Crystal & System & Theory & Remark & Result \\
\hline
OH-terminated amorphous HfO$_2$ (6.7 OH nm⁻²) & reaction O-H* + HfCpCl3 → O-HfCl3* + CpH (HfCpCl3 = trichloro(cyclopentadienyl)hafnium) at a full inhibitor layer of acetylacetone (enol) (bound by Hacac + OH* → C5H7O2* + H2O; 3.3 per nm²), cell footprint 1.19 nm², gas pressure set to 10 Pa & transition-state theory on rev-vdW-DF2//r2SCAN+rVV10 & not checked against measurements; a surface atom is drawn up, over an unknown barrier; an unconfirmed saddle; one patch of a glass that a learned potential made; with estimated vibrations & lg(r$_{net}$ / s⁻¹) per site, competing pathways excluded, T = 150 °C -22.1; lg(r$_{net}$ / s⁻¹) per site, competing pathways excluded, T = 250 °C -18.3; lg(r$_{net}$ / s⁻¹) per site, competing pathways excluded, T = 350 °C -15.6 \\
bare tungsten(110) & MoCl5 adsorbed on a full inhibitor layer of 1-octanethiol (bound by OctSH → C8H17S* + ½ H2; 6.1 per nm²), less one molecule per cell,, surface cell area 1.48 nm² & optB88-vdW//r2SCAN+rVV10 & not checked against measurements; it binds more strongly between the inhibitors; the adsorbed precursor is ionized, so this holds only at about one per cell & molecular E$_{ads}$, negative for exothermic adsorption -1.20 eV \\
clean (100) surface of TiN & reaction Mo(CO)6 → Mo(CO)5* + CO* at a full inhibitor layer of trimethoxy(phenyl)silane (bound by SiPh(OMe)3 → SiC8H11O2* + CH3O*; 1.1 per nm²), cell footprint 1.78 nm², gas pressure set to 10 Pa & transition-state theory on r2SCAN+rVV10 & not checked against measurements; from a constrained structure, not a true saddle; with estimated vibrations & log10(k_−1/s⁻¹) for the reverse step at 250 °C 7.3; log10 of the forward turnover frequency in s⁻¹ at 250 °C, neglecting the reverse reaction 4.2 \\
bare ruthenium(0001) & reaction Hf(NMe2)4 → Hf(NMe2)3* + NMe2* (Hf(NMe2)4 = tetrakis(dimethylamido)hafnium) at a full inhibitor layer of phenol (bound by phenol → C6H5O* + ½ H2; 2.5 per nm²), cell footprint 1.57 nm², gas pressure set to 10 Pa & transition-state theory on r2SCAN+rVV10 & not checked against measurements; from a constrained structure, not a true saddle; the inhibitors move aside, over an unknown barrier; with estimated vibrations & log10(ν / s⁻¹) of the reaction out of the adsorbed state at 250 °C 8.6; log10 of the surface reaction rate constant relative to the adsorbed state, k in s⁻¹, T = 250 °C -8.6 \\
amorphous SiO2 with 4.1 OH per nm² & reaction Mo(MeCp)(CO)2(NO) → Mo(MeCp)(CO)(NO)* + CO (Mo(MeCp)(CO)2(NO) = dicarbonyl(methylcyclopentadienyl)(nitrosyl)molybdenum) at a full inhibitor layer of (dimethylamino)trimethylsilane (bound by SiMe3(NMe2) + H* → SiC3H9* + C2H7N; 2.8 per nm²), less one molecule per cell,, 1.45 nm² cell, gas at 10 Pa & transition-state theory on rev-vdW-DF2//r2SCAN+rVV10 & not checked against measurements; an unconfirmed saddle; one patch of a glass that a learned potential made; the slab has a lower form; with estimated vibrations & lg(r$_{net}$ / s⁻¹) per site, competing pathways excluded, T = 150 °C -17.1; lg(r$_{net}$ / s⁻¹) per site, competing pathways excluded, T = 250 °C -14.2; lg(r$_{net}$ / s⁻¹) per site, competing pathways excluded, T = 350 °C -12.2 \\